melt-quenched amorphous In27Sn8.2Zn3.9O60.9 by r2SCAN+rVV10 (remark: a learned potential made the glass) -> harmonic heat capacity at 500 K 0.427 kJ/(kg K), harmonic heat capacity at 600 K 0.439 kJ/(kg K)
melt-quenched amorphous SiC:H (59 at.% Si, 12 at.% C and 29 at.% H, ρ = 2.250 g/cm³) by r2SCAN+rVV10 (remark: a learned potential made the glass; the alloy has partly unmixed) -> harmonic heat capacity at 100 K 0.316 kJ/(kg K), harmonic heat capacity at 150 K 0.491 kJ/(kg K), harmonic heat capacity at 200 K 0.632 kJ/(kg K), harmonic heat capacity at 250 K 0.740 kJ/(kg K), harmonic heat capacity at room temperature 0.824 kJ/(kg K), harmonic heat capacity at 400 K 0.942 kJ/(kg K)